We ran WC on Ni3 Se4 V1 [P$\bar{4}$2m] and found that its density of states within about 0.2 eV of the Fermi level is 1.026 states/eV per atom.
When A7 phosphorus [R$\bar{3}$m] (+0.5% uniaxial strain along [1-100]) is calculated with N12, the density of states within about 0.2 eV of the Fermi level is 0.149 states/eV per atom.
When Fe2 Mn1 Pd5 Pt2 [P4mm] is calculated with DFT-PBEsol (remark: doubtful), the density of states within about 0.2 eV of the Fermi level is 1.022 states/eV per atom and the spin polarisation near the Fermi level is -27.16 %.
We ran r2SCAN+rVV10 on Cr3FeAl4 [P4/mmm] (remark: not the ground state) and found that its density of states within about 0.2 eV of the Fermi level is 0.462 states/eV per atom, its spin polarisation near the Fermi level is -59.79 % and its largest spin moment on one atom is 2.820 μB.
We ran DFT-HSE06 on Li4 Zn3 [P6/mmm] and found that its density of states within about 0.2 eV of the Fermi level is 0.261 states/eV per atom.
When BaIrF$_{6}$ (barium hexafluoroiridate(IV)) [R$\bar{3}$m] (-3% uniaxial strain along [11-20]) is calculated with DFT-PBEsol, the density of states within about 0.2 eV of the Fermi level is 0.920 states/eV per atom, the spin polarisation near the Fermi level is -97.85 %, the largest spin moment on one atom is 0.687 μB, the energy relative to the unstrained cell is 2.650 meV/atom and the uniaxial stress, positive in tension is -1.665 GPa.
When MoGa6 [Fm-3m] is calculated with DFT-HSE06, the density of states within about 0.2 eV of the Fermi level is 0.672 states/eV per atom.
When Mo2 Si1 [I4/mcm] is calculated with DFT-PBEsol, the density of states within about 0.2 eV of the Fermi level is 0.752 states/eV per atom.